Within r2SCAN+rVV10, Ca2Zn2I (P63/mmc) is found to have a cell volume per atom of 27 Å^3/atom.
Within PBEsol, ThH2Br2 (No. 166) is found to have a temperature coefficient of the bandgap dE_g/dT around 300 K, excluding thermal expansion of -0.751 meV/K, an ε_∞ (PBEsol) of 5.4, a static dielectric constant (PBEsol) of 10.0 and a ⟨ħω⟩ of the polar modes (PBEsol) of 38 meV.